{"formula": "TeSe2", "sg": "P-3m1", "xc": "r²SCAN+rVV10", "enthalpy of formation [eV per atom]": 0.00}
{"formula": "Al5GaZn3", "sg": "P3m1, no. 156", "xc": "r2SCAN", "enthalpy of formation [eV per atom]": 0.03}